Computed values

When LiRh2La2 (space group P4/mbm, #127) is calculated with PBEsol, the bulk modulus B is 68 GPa.
We ran CHGNet 0.3.0 (machine-learned potential) on Pt3TeO6 (space group R3, #146) (remark: doubtful: it relaxed to a cell whose proportions differ from the given one's by over 8%) and found that its bulk modulus B is 41 GPa.
We ran PBEsol on zinc-blende CuCl (initial space group R3m) and found that its bulk modulus B is 63 GPa. As measured, it has a bulk modulus of 39.3 GPa (sphalerite).
When InSc3N4 (space group Cmmm, #65) is calculated with MACE-MPA-0+D3(BJ) (machine-learned potential), the bulk modulus B is 208 GPa.